SevenNet-l3i5 (machine-learned potential) run on Fe2PtPdNi8 [Pm] finished: E_form = -0.06 eV/atom
DFT (PBEsol) run on Ta₂ScYO₈ [P2, monoclinic] finished: E_form = -3.31 eV/atom